{"compound": "La5AuGa4", "space_group": "P4/mmm, tetragonal", "method": "r²SCAN", "C11 [GPa]": 82.4, "C12 [GPa]": 43.7, "C13 [GPa]": 48.8, "C33 [GPa]": 77.6, "C44 [GPa]": 31.0, "C66 [GPa]": 38.8}
{"compound": "Y5AsTe5", "space_group": "C2/m, monoclinic", "method": "r2SCAN+rVV10", "C46 [GPa]": 0.4}
{"compound": "VNi3Ir", "space_group": "Cm, monoclinic", "method": "r²SCAN", "C46 [GPa]": -2.4}
{"compound": "LiOH·H2O", "space_group": "C2/m, monoclinic", "method": "r2SCAN+rVV10", "C44 [GPa]": 19.1, "C55 [GPa]": 22.7, "C66 [GPa]": 18.6, "C15 [GPa]": 14.9, "C25 [GPa]": 7.6, "C35 [GPa]": -0.1}